Computed values

1. low-density amorphous InGaZnO4 (4.75 g/cm³), O atom (bonded to 1 In, 1 Ga and 1 Zn at 1.81 to 2.08 Å), non-defective cell, melt-quench realization 1: r2SCAN with semicore states (remark: such values missed their lab check; a learned potential made the glass) electric quadrupole coupling constant C_Q of the O-17 nucleus -4.26 MHz